Simulation summary

G0W0 from r²SCAN, with spin-orbit coupling where it matters, at 300 K run on RaZrO3 in Pm-3m finished: p-type DOS effective mass md* at the G₀W₀ level = 6.98 m_e
G0W0 from r²SCAN, with spin-orbit coupling where it matters, at 300 K run on Ga7AlSb4As4 in Pm finished: p-type DOS effective mass md* at the G₀W₀ level = 0.38 m_e
G0W0 from r²SCAN, with spin-orbit coupling where it matters, at 300 K run on Ra4ZrTi2SnO12 in R-3m, start: r²SCAN, carriers: holes finished: p-type DOS effective mass md* at the G₀W₀ level = 1.62 m_e
G0W0 from r²SCAN, with spin-orbit coupling where it matters, at 300 K run on HfW2O8 in P-3m1, start: r²SCAN, carriers: holes finished: p-type DOS effective mass md* at the G₀W₀ level = 13.65 m_e
G0W0 from r²SCAN, with spin-orbit coupling where it matters, at 300 K run on Sr3PbSe2S2 in P4/mmm, start: r²SCAN, carriers: holes finished: p-type DOS effective mass md* at the G₀W₀ level = 0.16 m_e
G0W0 from r²SCAN, with spin-orbit coupling where it matters, at 300 K run on Mg2InSbTe2 in Pmn2_1 finished: p-type DOS effective mass md* at the G₀W₀ level = 0.66 m_e
G0W0 from r²SCAN, with spin-orbit coupling where it matters, at 300 K run on Ra3Ti2SnO9 in P-3m1, start: r²SCAN, carriers: holes finished: p-type DOS effective mass md* at the G₀W₀ level = 1.42 m_e
G0W0 from r²SCAN, with spin-orbit coupling where it matters, at 300 K run on ScGeSe3 in R-3, start: r²SCAN, carriers: holes finished: p-type DOS effective mass md* at the G₀W₀ level = 2.29 m_e
G0W0 from r²SCAN, with spin-orbit coupling where it matters, at 300 K run on Ga2SbAs in Pmn2_1, start: r²SCAN, carriers: holes finished: p-type DOS effective mass md* at the G₀W₀ level = 0.24 m_e
G0W0 from r²SCAN, with spin-orbit coupling where it matters, at 300 K run on BeAl2S4 in Fd-3m finished: p-type DOS effective mass md* at the G₀W₀ level = 4.71 m_e
G0W0 from r²SCAN, with spin-orbit coupling where it matters, at 300 K run on Ga2SnTe in I-42d, start: r²SCAN, carriers: holes finished: p-type DOS effective mass md* at the G₀W₀ level = 0.50 m_e
G0W0 from r²SCAN, with spin-orbit coupling where it matters, at 300 K run on ZnSnP2 in Pmc2_1, start: r²SCAN, carriers: holes finished: p-type DOS effective mass md* at the G₀W₀ level = 0.62 m_e